{"compound": "P on Si's site with added H near the interface of nitrided SiO2 on 4H-SiC(11-20)", "system": "2.2 Å into the 4H-SiC from interface 1", "method": "TASK", "remark": "one site in one model; a metastable level in HSE06; its depth differs with its charge; the same calculation in HSE06 missed its lab check", "transition level above valence band of 4H-SiC (+2/+1) [eV]": 2.23, "transition level above valence band of 4H-SiC (+1/0) [eV]": 1.57}